DFT results

HSE06 predicts that an O vacancy near the interface of amorphous SiO2 on amorphous InGaZnO4 (2.2 Å into the amorphous InGaZnO4 from interface 1, at a site bonded to 1 Ga + 1 In + 1 Zn) (remark: one site in one model; a metastable level; the glass itself may hold the carrier; this method missed its lab check; includes rebonding) has a vertical charge transition level above the VBM of amorphous InGaZnO<sub>4</sub> (charge +1 → 0) of 3.18 eV, an E<sub>relax</sub> after vertical transition (+1 → 0) of 1.31 eV, a vertical charge transition level above the VBM of amorphous InGaZnO<sub>4</sub> (charge 0 → +1) of 0.48 eV, an E<sub>relax</sub> after vertical transition (0 → +1) of 1.39 eV and a 1D configuration coordinate offset ΔQ, charge states +1/0 of 8.4 amu^½ Å.